DFT results

Q: What does optB88-vdW//rev-vdW-DF2 give for AlHBr2(ads) → AlHBr(ads) + Br(ads) on Al-terminated D023-ZrAl3(110) (remark: this method puts whole depositions too far uphill)?
A: The energy change of the surface reaction, each species adsorbed on its own is 0.13 eV.

Task: estimate the optB88-vdW//rev-vdW-DF2 result for *HCHO → *CH2 + *O on the Hf/N-terminated HfN(100) facet (remark: not checked against measurements).
Answer: energy change of the surface reaction, each species adsorbed on its own -0.20 eV